With r2SCAN, we obtain for CrIrNi₂ (#129) a mass per unit volume of 12.57 g/cm³, a decomposition energy (negative if stable) of 61 meV per atom, an E_coh per atom of 5.04 eV/atom and a DOS at EF of 0.94 per eV per atom.
With r2SCAN+U+rVV10, we obtain for Pb2TiO3 (Cm) a volume of 16 Å³ per atom.
With r2SCAN+rVV10, we obtain for Ag2SnTe3 (Immm) a mass per unit volume of 7.58 g/cm³, a decomposition energy (negative if stable) of 28 meV per atom, an E_coh per atom of 3.02 eV/atom and a DOS at EF of 0.51 per eV per atom.
With r2SCAN, we obtain for the Ca₃Fe₄Sn₁₃(100) surface (#223) a surface energy per unit area of 0.6 J/m².